Calculated properties

r²SCAN+rVV10 on rev-vdW-DF2 geometries run on silanol-terminated (101) alpha-cristobalite SiO2 with 4.9 Q³ Si-OH sites per nm², ordered monolayer of the silanetriol C11H24O3Si (O-H* + R-Si(OH)3 → O-Si(OH)2R* + H2O, R = undec-10-enyl) (remark: this kind of calculation missed its lab check; the silanes aren't cross-linked) finished: coverage Γ with the lowest energy per adsorbed molecule (2.45 or 4.9) = 2.45 molecules/nm²
optB88-vdW on rev-vdW-DF2 geometries run on bare monoclinic WO3(001), ordered monolayer of the amine C18H39N (R-NH2 → RNH2*, R = octadecyl) (remark: this kind of calculation missed its lab check) finished: coverage Γ with the lowest energy per adsorbed molecule (1.84 or 3.69) = 3.69 molecules/nm²
optB88-vdW on rev-vdW-DF2 geometries run on pristine (001) facet of monoclinic-phase HfO2, ordered monolayer of the carboxylic acid C11H5F17O2 (R-COOH → RCOO* + H*, R = 1H,1H,2H,2H-perfluorodecyl, H* on a surface anion) (remark: this kind of calculation missed its lab check; at one density or more, includes a rearrangement of the surface) finished: grafting density giving the lowest per-molecule energy (of 1.9, 2.53 and 3.79) = 1.90 molecules/nm²
rev-vdW-DF2 run on bare (0001)-oriented ruthenium surface, ordered monolayer of the carboxylic acid C13H23F3O2 (R-COOH → RCOO* + ½ H2, R = 12,12,12-trifluorododecyl) (remark: this kind of calculation missed its lab check) finished: grafting density giving the lowest per-molecule energy (of 3.17, 3.97 and 4.54) = 4.54 molecules/nm²
rev-vdW-DF2 run on bare (111)-oriented copper surface, ordered monolayer of the sulfonic acid C6H6O3S (R-SO3H → RSO3* + ½ H2, R = phenyl) (remark: this kind of calculation missed its lab check) finished: grafting density giving the lowest per-molecule energy (of 3.64, 4.55 and 5.21) = 4.55 molecules/nm²
rev-vdW-DF2 run on bare Co(0001), ordered monolayer of the thiol C4H10S (R-SH → RS* + ½ H2, R = butyl) (remark: this kind of calculation missed its lab check) finished: grafting density giving the lowest per-molecule energy (of 3.81, 4.76 and 5.44) = 3.81 molecules/nm²
rev-vdW-DF2 run on H/Si(111) (1 ML, on-top sites), ordered monolayer of the alkyne C6H10 (Si-H* + R-C≡CH → Si-CH=CHR*, R = butyl) (remark: this kind of calculation missed its lab check) finished: grafting density giving the lowest per-molecule energy (of 3.13, 3.91 and 5.21) = 3.91 molecules/nm²
optB88-vdW on rev-vdW-DF2 geometries run on bare W(110), ordered monolayer of the phosphonic acid C18H39O3P (R-PO(OH)2 → RPO3* + H2, R = octadecyl) (remark: this kind of calculation missed its lab check) finished: grafting density giving the lowest per-molecule energy (of 3.54, 4.04 and 4.72) = 4.72 molecules/nm²
rev-vdW-DF2 run on bare (111)-oriented silver surface, ordered monolayer of the phosphonic acid C4H11O3P (R-PO(OH)2 → RPO3H* + ½ H2, R = butyl) (remark: this kind of calculation missed its lab check) finished: grafting density giving the lowest per-molecule energy (of 3.47, 3.97 and 4.63) = 3.97 molecules/nm²
r²SCAN+rVV10 on rev-vdW-DF2 geometries run on bare (110)-oriented molybdenum surface, ordered monolayer of the carboxylic acid C13H23F3O2 (R-COOH → RCOO* + ½ H2, R = 12,12,12-trifluorododecyl) (remark: this kind of calculation missed its lab check; at one density or more, a carboxylate has bent over, and binds through its carbon too) finished: grafting density giving the lowest per-molecule energy (of 3.58, 4.09 and 4.77) = 3.58 molecules/nm²
optB88-vdW on rev-vdW-DF2 geometries run on pristine (-111) facet of monoclinic-phase ZrO2, ordered monolayer of the thiol C8H18S (R-SH → RS* + H*, R = octyl, H* on a surface anion) (remark: this kind of calculation missed its lab check; at one density or more, protons moved, so the layer isn't quite the equation's product) finished: coverage Γ with the lowest energy per adsorbed molecule (2.25 or 4.51) = 2.25 molecules/nm²
BEEF-vdW on rev-vdW-DF2 geometries run on bare (101) surface of anatase TiO2, ordered monolayer of the amine C4H11N (R-NH2 → RNH2*, R = butyl) (remark: this kind of calculation missed its lab check) finished: grafting density giving the lowest per-molecule energy (of 2.58, 3.45 and 5.17) = 2.58 molecules/nm²
r²SCAN+rVV10 on rev-vdW-DF2 geometries run on bare (111)-oriented gold surface, ordered monolayer of the phosphonic acid C8H19O3P (R-PO(OH)2 → RPO3H* + ½ H2, R = octyl) (remark: this kind of calculation missed its lab check; without the herringbone reconstruction) finished: grafting density giving the lowest per-molecule energy (of 3.43, 3.92 and 4.58) = 4.58 molecules/nm²
r²SCAN+rVV10 on rev-vdW-DF2 geometries run on unfunctionalized Cu2O(111), ordered monolayer of C6H6O (R-OH → RO* + H*, R = phenyl, H* on a surface anion) (remark: this kind of calculation missed its lab check; a non-stoichiometric surface may be more stable; at one density or more, not every molecule is bonded to the surface; at one density or more, protons moved, so the layer isn't quite the equation's product; at one density or more, includes a rearrangement of the surface) finished: coverage Γ with the lowest energy per adsorbed molecule (3.23 or 4.84) = 3.23 molecules/nm²
optB88-vdW on rev-vdW-DF2 geometries run on bare α-Al2O3(0001), ordered monolayer of the alcohol C18H38O (R-OH → RO* + H*, R = octadecyl, H* on a surface anion) (remark: this kind of calculation missed its lab check) finished: grafting density giving the lowest per-molecule energy (of 2.56, 3.41 and 5.11) = 3.41 molecules/nm²
r²SCAN+rVV10 on rev-vdW-DF2 geometries run on bare (110)-oriented tantalum surface, ordered monolayer of the thiol C4H10S (R-SH → RS* + ½ H2, R = butyl) (remark: this kind of calculation missed its lab check) finished: grafting density giving the lowest per-molecule energy (of 3.72, 4.35 and 5.21) = 3.72 molecules/nm²
BEEF-vdW on rev-vdW-DF2 geometries run on unfunctionalized TiN(100), ordered monolayer of the phosphonic acid C10H6F17O3P (R-PO(OH)2 → RPO3* + H2, R = 1H,1H,2H,2H-perfluorodecyl) (remark: this kind of calculation missed its lab check) finished: grafting density giving the lowest per-molecule energy (of 2.8, 3.2 and 3.74) = 2.80 molecules/nm²